First-principles data

hexagonal C(0001)/CuS$_2$(100) interface by r2SCAN+rVV10 → ideal work of separation (W$_{sep}$) 0.34 J/m2, shortest nearest-neighbor distance across the interface 3.27 Å, contact potential difference Φ(C) − Φ(CuS$_2$) -1.26 eV
P in place of Ge or Si at the interface of C49-TiSi2(010) on Si0.5Ge0.5(001), 1.62×10¹⁴ per cm² by r2SCAN (remark: the reference site may not be converged; an idealized interface; this method failed its lab check) → segregation energy from bulk Si$_{0.5}$Ge$_{0.5}$ -1.77 eV, E$_{seg}$ (bulk C49-TiSi$_2$ → interface) -1.08 eV, ΔE$_{part}$ = E$_{bulk}$(C49-TiSi$_2$) − E$_{bulk}$(Si$_{0.5}$Ge$_{0.5}$) -0.70 eV